Computed values

Q: What does r2SCAN give for the (11-20) w-InN surface?
A: The γ_surf is 1.53 J m⁻².

Task: estimate the r²SCAN+rVV10 result for trigonal HgGa2Ge2Si4Se2 (No. 164).
Answer: density ρ 4.86 g/cc, formation energy ΔEcp relative to the most competing phases 39 meV atom⁻¹ and cohesive energy of the solid 3.81 eV per atom